DFT results

bare β-Si3N4(0001), C atom (bonded to F and 2 C, and to N of the surface) of intact adsorbed hexafluorobutadiene, coverage 0.67 per nm²
functional: r²SCAN+rVV10
remark: the surface is metastable, as it has a lower form; at best metastable, as a reacted form is lower
C–F bond length: 1.39 Å
shortest C-C bond distance: 1.51 Å
largest bonded C–C distance: 1.60 Å
C–N bond length to the surface: 1.43 Å
vertical position with respect to the top non-H surface atom prior to adsorption: 1.1 Å